* tetragonal Li$_{4}$AuTl$_{3}$ (P4/mmm, no. 123): r2SCAN mean net atomic charge of Li from Bader analysis 0.86 e, mean net atomic charge of Au from Bader analysis -1.18 e, mean net atomic charge of Tl from Bader analysis -0.76 e